Calculated properties

The recoil ejection of Ru from the surface of uncovered Ru(10-10) substrate (initial kinetic energy 11.24 eV on the highest Ru atom (Ru-Ru bonds to the surface: 8), velocity 25° from the outward normal at a random open azimuth, 0.92 nm² cell, 0 K, one trajectory) was studied in r2SCAN molecular dynamics, where its max. Ru restoring force equals 3.18 eV/Å, its Ru rise at F_max equals 1.41 angstrom, its trajectory angle to the surface normal upon detachment of the ruthenium equals 64 degrees, its lateral translational energy of Ru upon detachment from the surface equals 2.61 eV, its E_kin of the slab at the instant the ejected Ru clears the surface equals 0.34 eV and its maximum displacement magnitude among slab atoms when the Ru recoil has just cleared the surface equals 0.16 angstrom.